{"formula": "Zn4TeSe3", "sg": "P-43m", "case": "n-type carriers", "xc": "r2SCAN+SOC", "Seebeck coefficient at 300 K (doping 1e+18 per cm³) [μV/K]": -238, "Seebeck coefficient at 300 K (doping 1e+19 per cm³) [μV/K]": -85, "Seebeck coefficient at 300 K (doping 1e+20 per cm³) [μV/K]": -24}